Crystal & System & Theory & Remark & Result \\
\hline
vapor-phase conversion of Nb(CH$_{3}$)$_{3}$Cl$_{2}$ to Nb(N(CH$_{3}$)$_{2}$)(CH$_{3}$)$_{2}$Cl$_{2}$ by ligand exchange with SiH$_{3}$N(CH$_{3}$)$_{2}$ (byproduct SiH$_{3}$CH$_{3}$) & - & ωB97X-D3(BJ) & - & length of the reacting Nb–C bond in the first reactant 2.13 Å; Nb-C Mayer BO (reacting bond, reactant 1) 1.13; Hirshfeld partial charge on the Nb atom of the first reactant 0.79 e; r(Si-N) for the reacting bond of reactant 2 1.72 Å; BO_Mayer(Si–N) of the reacting bond in reactant 2 1.11; net atomic charge of Si in the second reactant from Hirshfeld analysis 0.34 e \\
intermediate in the gas-phase ligand-exchange reaction RhCl(CO)$_{2}$ + Ga(CH$_{3}$)$_{3}$ → Rh(CH$_{3}$)(CO)$_{2}$ + Ga(CH$_{3}$)$_{2}$Cl & singlet spin state, old bonds retained alongside the new & ωB97X-D3(BJ) & - & entropy minus the summed entropies of the isolated reactants, all at 1 bar and 298 K -182.7 J/(mol K); r_Rh–Ga (extra reactant–reactant bond) 2.61 Å; Mayer bond order of the additional Rh–Ga bond between the two reactants 0.23; sum of Hirshfeld charges on the atoms of the first reactant 0.02 e \\
non-crystalline Si$_{2}$N$_{2}$O with functional groups at areal densities of 1.7 nm⁻² (NH$_{2}$), 3.4 nm⁻² (OH) and 3.4 nm⁻² (NH) & etch step (*NH)(*O)Si(OH)2 + H2O(g) → (*NH)Si(OH)3 + *OH (H2O breaking the Si-O back bond; once the site has reacted with 1 H2O), reacting Si initially has nearest neighbors O at 1.62, 1.63 and 1.66 Å and N at 1.71 Å and loses its bond to the one at 1.66 Å, 1.18 nm² cell & HSE06-D3(BJ)//r2SCAN+rVV10 & not checked against measurements; one patch of a glass that a learned potential made; one site of one small amorphous model; the surface is metastable, as it has a lower form & pre-reaction adsorption energy (negative = favorable) -0.73 eV; E(product) − E(separated reactants) at the best site found -0.16 eV \\
a parallel bilayer of GaS sliding from AbbA BccB to AbbA CaaC stacking & at +2% biaxial strain, sites lettered from the bottom, anions in capitals & HSE06-D3(BJ) on r2SCAN+rVV10 geometries & not checked against measurements & change in the potential step ΔV = V(vacuum above) − V(vacuum below) 2.4 mV; magnitude of ΔP_2D/2 on switching (out-of-plane dipole per unit area) 0.011 pC/m \\
alpha-gallium nitride & Mn–In defect pair ($\mathrm{Mn_{Ga}}$–$\mathrm{In_{Ga}}$), charge -1, spin 5/2, about Cs symmetry, nucleus: In with 4 N at 2.08 to 2.11 Å, part of the defect, 3.21 Å from the atom with the most spin & PBEsol on HSE06 geometries & the isotropic part lacks core polarization & indium-115 isotropic HFC constant 13.9 MHz; axial hyperfine parameter b for indium-115 (with A∥ = a + 2b) 0.80 MHz \\
m-hafnia & Nb–C defect pair ($\mathrm{Nb_{Hf}}$–$\mathrm{C_{O}}$), charge -2, spin 1/2, on the O site with 4 Hf at a mean 2.20 Å, about C1 symmetry, nucleus: Hf with 6 O at 2.06 to 2.27 Å and 1 C at 2.20 Å, 3.43 Å from the atom with the most spin & PBEsol on HSE06 geometries & hardly checked against measurements for such a metal; the isotropic part lacks core polarization & isotropic hyperfine coupling constant of ¹⁷⁷Hf 10.8 MHz; ¹⁷⁷Hf dipolar HFC A$_{dip}$ (A∥ = A$_{iso}$ + 2A_dip) -0.77 MHz \\
wet etching of the B-O bond of [BF$_{3}$-OSiH$_{3}$]⁻ by water (cluster model of borosilicate glass) & in neat water with 3 additional explicit waters, direct route without adduct formation & PBE0-D3(BJ)/SMD//B3LYP-D4 & this method missed its lab check; the change with temperature is unreliable & log₁₀(k$_{TST}$/s⁻¹) per bond (pure H₂O, 80 °C) -12.0; log₁₀(k$_{TST}$/s⁻¹) per bond (pure H₂O, 160 °C) -8.5 \\
shorted FeCAP made of (001)-oriented Pca21 Hf$_{0.5}$Zr$_{0.5}$O$_{2}$ and (111)-oriented, titanium-terminated TiN electrodes & 8 cation planes thick, ordered alloy, rock-salt TiN strained to fit the film, abrupt single-domain model, polarization counted from cubic fluorite, with 1/2 H added for each outermost cation at its top interface, at the bottom electrode & RPBE on r2SCAN+rVV10 geometries & the same calculation in r2SCAN+rVV10 missed its lab check; includes any change in the interface's bonding & change in the interfacial barrier E$_{C}$ − E$_{F}$ on ferroelectric switching (P away from minus toward the electrode) 0.53 eV \\
α-cristobalite SiO2(101) with 4.9 single silanols per nm² & C atom (in C4H12NO3Si; bonded to 3 H and C; one of 3 alike) of the adsorbed product of the step O-SiH2(NHtBu)* + O3 → O-SiH(NHtBu)(OOOH)* (earlier: SiH2(NHtBu)2 binds at O-H and loses NHtBu as tBuNH2), coverage 0.61 per nm² & r2SCAN ΔSCF on r2SCAN+rVV10 geometries & its lab check passed, but had no case like this; the product may have lower forms & C 1s core ionization energy (relative to the vacuum level of the surface with no adsorbate, calibrated using one experimental peak) 290.24 eV \\
lone cadmium atom on a free-standing one-layer InSe membrane with one missing Se atom in the top face & at the saddle point for penetration through the sheet & r2SCAN+rVV10 & - & E$_{def}$ of the sheet 2.75 eV \\
Ca/W-codoped Hf$_{0.5}$Zr$_{0.5}$O$_{2}$ in the antipolar Pbca phase, 3.12 cation% Ca and 3.12 cation% W & fully relaxed Hf$_{15}$Zr$_{15}$CaWO$_{64}$ supercell, one special quasi-random structure & HSE06 on r2SCAN+rVV10 geometries & not checked against measurements & highest occupied level relative to that of the polar Pca2_1 phase, aligned at the anions -0.11 eV; CBM relative to the polar Pca21 phase's CBM, anion-aligned -0.07 eV \\
amorphous Si3N4 with 4.3 NH2 and 4.3 NH per nm² & reaction N-H* + InMe3 → N-InMe2* + CH4 (first ligand exchange), lateral cell size 1.16 nm² & transition-state theory on rev-vdW-DF2//r2SCAN+rVV10 & r2SCAN+rVV10 missed its lab check on barriers; its edge-sharing tetrahedra may be unusually reactive; one patch of a glass that a learned potential made & log_10 r for barrier crossing from the gas phase (r in s⁻¹ per unoccupied site, p = 1 Torr, T = 200 °C) 0.9; log_10 r for barrier crossing from the gas phase (r in s⁻¹ per unoccupied site, p = 1 Torr, T = 300 °C) 0.8; log_10 r for barrier crossing from the gas phase (r in s⁻¹ per unoccupied site, p = 1 Torr, T = 400 °C) 0.8; common logarithm of the rate coefficient in s⁻¹ for reaction from the adsorbed state at T = 100 °C 0.1; common logarithm of the rate coefficient in s⁻¹ for reaction from the adsorbed state at T = 200 °C 2.9; common logarithm of the rate coefficient in s⁻¹ for reaction from the adsorbed state at T = 300 °C 4.7 \\